Computed values

Formula; Symmetry; Method; Result
Ca2Mg; P4/mmm; DFT-r2SCAN; "imaginary part of the interband dielectric function at 0.5 eV 57; imaginary part of the interband dielectric function at 0.75 eV 22; imaginary part of the interband dielectric function at 1 eV 20; imaginary part of the interband dielectric function at 1.25 eV 10; imaginary part of the interband dielectric function at 1.5 eV 6.7; imaginary part of the interband dielectric function at 2 eV 4.1"
Zr2Ti2GeSi; P4mm; DFT-r2SCAN; DOS(EF) 0.56 per eV per atom
ZrMoO4; C2/m; r2SCAN+U; C46 9.9 GPa
Zn3GaAlSe6; R3; r2SCAN shifted to the HSE06 gap; "RI (long-wavelength limit) 2.46; optical permittivity ε_opt 6.03; real part of the complex refractive index at 589 nm 2.61; long-wavelength refractive-index anisotropy 0.022; birefringence at a wavelength of 589 nm 0.030; direct absorption edge (α = 1 μm⁻¹) 2.67 eV"
Ti4MnSb2; I4/mcm; DFT-r2SCAN; volume per atom 19.1 Å³/atom
C15H14BrNO4; P1; r2SCAN+rVV10; "electron effective mass me* (18° off the b-axis) 4.2 m₀; effective mass mn* for electrons 13° away from [101] 6.3 m₀; effective mass mn* for electrons 16° away from [11−1] 12 m₀"
InPSe2S2; C2; r2SCAN+rVV10; "mh* (14° from c) 0.70 m₀; mh* (∥ b) 0.71 m₀; hole effective mass at 14 degrees from the direction perpendicular to the bc plane 1.1 m₀"
GaSF; Pnnm; r2SCAN+rVV10; "modulus of the sulfur nuclear quadrupole coupling e²Qq/h 14.7 MHz; maximum sulfur nuclear quadrupole resonance (NQR) frequency 7.40 MHz; principal EFG component Vzz at the F site 12.2 ×10²¹ V/m²; F quadrupolar asymmetry parameter ηQ 0.05"